First-principles data

LaYN2 [#123] was studied in WC, where its volume equals 16.5 A^3/atom.